DFT results

r2SCAN+rVV10 run on ditungsten nitride (W2N) (No. 164) finished: DOS within ~0.2 eV of EF = 0.590 states/eV per atom, ⟨vF⟩ = 5.011 10⁵ m/s